Simulation summary

Compound; Space group; Method; Remark; Result
trigonal HfI₆V; P3̄1m; r²SCAN; not the ground state; "hole mass (harmonic mean over directions) 1.633 m_e; largest spin moment on one atom 2.670 μB"
tetragonal Bi₂Ca₅O₂; P4/mmm; PBEsol; -; "hole mass (harmonic mean over directions) 0.175 m_e; shear modulus (Hill average) 34.40 GPa; Young's modulus (Hill average) 85.30 GPa; elastic constant C11 89.53 GPa; elastic constant C12 53.67 GPa; elastic constant C13 25.18 GPa"
monoclinic Li₃NaSr₂Te₄; Cm; LDA; -; hole mass (harmonic mean over directions) 0.427 m_e
tetragonal CsCuK₄O₂S; P4/mmm; r²SCAN; doubtful; hole mass (harmonic mean over directions) 3.838 m_e
trigonal ClFeO₆Rb; P312; r²SCAN; doubtful; hole mass (harmonic mean over directions) 2.209 m_e
monoclinic CdO₂S₂Sr₂Zn; Cm; PBEsol; -; "hole mass (harmonic mean over directions) 0.501 m_e; shear modulus (Hill average) 27.93 GPa; Young's modulus (Hill average) 73.17 GPa; Poisson's ratio (Hill average) 0.310; longitudinal speed of sound in a polycrystal 4.698 km/s"
HfSnSSe3; P3m1; GLLB-SC; -; hole mass (harmonic mean over directions) 0.318 m_e
trigonal Ca₃Ga₃Ge₂O₁₄Sb; P321; SG4; -; hole mass (harmonic mean over directions) 4.676 m_e
monoclinic Ca₄Mg₂SSe₅; C2/m; LDA; -; "hole mass (harmonic mean over directions) 0.402 m_e; energy of mixing from Mg6SSe5 and Ca6SSe5 in the C2/m structure 26.27 meV/atom"
monoclinic Br₄HgPbTl₂; C2/m; r²SCAN; -; hole mass (harmonic mean over directions) 0.544 m_e
tetragonal Al₆As₅Sb; P4̄m2; r²SCAN; doubtful; hole mass (harmonic mean over directions) 0.299 m_e
tetragonal Mg₅STe₄; I4̄m2; r²SCAN; -; hole mass (harmonic mean over directions) 0.535 m_e